{"formula": "Mg2SeTe", "sg": "R-3m", "xc": "rMS-RPBEl", "mean electron effective mass [electron masses]": 0.26}
{"formula": "rhombohedral Mg2Hg2ZnS5", "sg": "No. 160", "xc": "HLE17", "mean electron effective mass [electron masses]": 0.22}
{"formula": "Rb3Bi3Te2SSe3", "sg": "Cm", "xc": "PBEsol", "mean electron effective mass [electron masses]": 0.16}
{"formula": "Sr5N2S2", "sg": "C2/m", "xc": "r²SCAN", "mean electron effective mass [electron masses]": 0.32}
{"formula": "orthorhombic barium pyroarsenate", "sg": "No. 74", "xc": "r²SCAN", "mean electron effective mass [electron masses]": 0.33}
{"formula": "MoWO6", "sg": "Cmm2", "xc": "PBEsol", "remark": "doubtful", "mean electron effective mass [electron masses]": 0.40}
{"formula": "monoclinic SrSnP2O8", "sg": "No. 12", "xc": "r2SCAN+D3(BJ)", "mean electron effective mass [electron masses]": 0.63}
{"formula": "monoclinic Sn2Si5Ge", "sg": "No. 6", "xc": "r²SCAN", "remark": "doubtful: the gap is so narrow that the bands may be inverted", "mean electron effective mass [electron masses]": 0.35}
{"formula": "triclinic FrCsBr2Cl2", "sg": "No. 2", "xc": "r²SCAN", "mean electron effective mass [electron masses]": 1.37}
{"formula": "InAlS3", "sg": "R3m", "xc": "rev-vdW-DF2", "mean electron effective mass [electron masses]": 0.21}
{"formula": "rhombohedral CaMg2P2O8", "sg": "No. 148", "xc": "PBEsol", "mean electron effective mass [electron masses]": 0.43}
{"formula": "monoclinic BaSrPtO3", "sg": "No. 12", "xc": "r2SCAN+rVV10", "mean electron effective mass [electron masses]": 0.42}
{"formula": "tetragonal BeHgZn2S4", "sg": "No. 121", "xc": "PBEsol", "mean electron effective mass [electron masses]": 0.20}
{"formula": "tetragonal Li2Bi2O2SSe", "sg": "No. 99", "xc": "HSE06+D3(BJ)", "mean electron effective mass [electron masses]": 0.27}
{"formula": "SrCaNCl", "sg": "P-3m1", "xc": "r²SCAN", "mean electron effective mass [electron masses]": 0.76}
{"formula": "monoclinic Ag2HgGeTe3S", "sg": "No. 8", "xc": "HSE06", "mean electron effective mass [electron masses]": 0.11}